Computed values

Ti2W3 [R-3m], ε_biax = +3% in the (0001) plane, all other strains zero
functional: LDA
electronic density of states near the Fermi level (within about 0.2 eV): 1.200 states/eV per atom
elastic strain energy: 41.35 meV atom⁻¹
average in-plane stress (tensile positive): 13.97 GPa

ZnMoN2 [P6_3/mmc]
functional: PBEsol+U
remark: without LO-TO splitting
top zone-centre optical mode: 753 cm⁻¹

ZrNb2C2 [Immm]
functional: HISS+SOC
electronic density of states near the Fermi level (within about 0.2 eV): 0.238 states/eV per atom

InAl4P5 [Imm2], shear strain of +6.75% between the [100] and [001] directions
functional: evGW@r2SCAN
computed min. direct gap: 2.242 eV

BeIn2SnAs2P2 [C2], at 3 GPa
functional: PBEsol
mean atomic volume: 23 Å3/atom

Lu3AuO6 [P-1], same cell size and shape as Lu3CuO6
functional: PBEsol
remark: without LO-TO splitting
top zone-centre optical mode: 694 cm⁻¹

NaC2N2Br [C2/m]
functional: r2SCAN
computed min. direct gap: 5.418 eV

Ac2O2Se [P-3m1]
functional: r2SCAN
mean atomic volume: 23 Å3/atom

Ga2AlB2P5 [Cm]
functional: PBEsol
unit-cell edge length a: 18.89 angstrom
lattice parameter b: 3.550 angstrom
lattice parameter c: 5.058 angstrom
volumetric mass density: 3.483 g/cm^3
avg. NN distance rNN: 2.111 angstrom
β (conventional cell): 105.4 °

β-AgAlO2
functional: SOGGA
remark: doubtful
direction-averaged optical dielectric constant: 4.500
long-wavelength refractive index n∞ averaged over polarisation directions: 2.121

NbRhGe [F-43m]
functional: PBEsol
remark: without LO-TO splitting
top zone-centre optical mode: 247 cm⁻¹

RbBrF2 [P63/mmc], +2.25% shear strain between [0001] and [1-100]
functional: PBEsol
direction-averaged optical dielectric constant: 2.174
long-wavelength refractive index n∞ averaged over polarisation directions: 1.474